{"compound": "W2Ni3Si Laves phase (10-10)", "system": "thickness t = 8.2 Å", "method": "r2SCAN", "remark": "doubtful: it includes the strain energy of another functional's geometry", "surface energy [J/m2]": 3.1}
{"compound": "rock-salt HfN", "space_group": "Fm-3m", "system": "(001) surface, 11.3 Å film", "method": "PW91", "remark": "doubtful: it includes the strain energy of another functional's geometry", "surface energy [J/m2]": 1.5}